Calculated properties

According to SevenNet-l3i5+D3(BJ) (machine-learned potential), the (001) face of ScAlO₃ (scandium aluminate) (C2/m, No. 12) (5.8 Å film) has a surface energy γ of 1.6 J/m2.

At the PET-OMat-S (machine-learned potential) level, the (10-10) face of Pd₂Si (palladium silicide) (P-62m, No. 189) (22.2 Å film) shows a surface energy γ of 1.4 J/m2.

According to DFT (PBE), the ordered Cs₀.₅Rb₀.₅I(11-20) surface (R-3m, No. 166) (13.5 Å film) has a surface energy γ of 0.1 J/m2.

According to EAM (force field), the FeCo(010) surface (Cmmm, No. 65) (12.1 Å film) has a surface energy γ of 1.8 J/m2.

According to r2SCAN meta-GGA, the ordered Hf₀.₇₅Zr₀.₂₅N(010) surface (C2/m, No. 12) (8.0 Å film) has a surface energy γ of 2.9 J/m2.

According to PET-OMat-S (machine-learned potential), the Fe₂CoNiB₂(110) surface (Fmm2, No. 42) (3.6 Å film) has a surface energy γ of 2.4 J/m2.

According to PET-MAD-S 1.6 (machine-learned potential), the CaCl2-type calcium bromide(001) surface (Pnnm, No. 58) (8.6 Å film) has a surface energy γ of 0.4 J/m2.

At the DFT (PBEsol) level, the (010) surface of NbW3Ti2C6 (C2/m) (9.2 Å film) shows a surface energy γ of 3.2 J/m2.

At the r2SCAN meta-GGA level, the ordered W₀.₅Mo₀.₅Si₂(001) surface (I4₁/amd, No. 141) (3.9 Å film) (remark: doubtful: it includes the strain energy of another functional's geometry) shows a surface energy γ of 2.5 J/m2.

According to DFT (PBE), the (010) surface of Ga2AlAsSb2 (Imm2) (6.4 Å film) has a surface energy γ of 0.5 J/m2.

At the DFT (PBE) level, the (110) face of Mg₂Pb (magnesium plumbide) (Fm-3m, No. 225) (4.9 Å film) shows a surface energy γ of 0.5 J/m2.

Experimentally, InP (F-43m) has a surface energy of 0.86 J/m² (single crystal, (110) face, indentation bend fracture). According to DFT (PBEsol), the (10-10) surface of wurtzite InP (P63mc) (10.9 Å film) (remark: doubtful: it includes the strain energy of another functional's geometry) has a surface energy γ of 0.6 J/m2.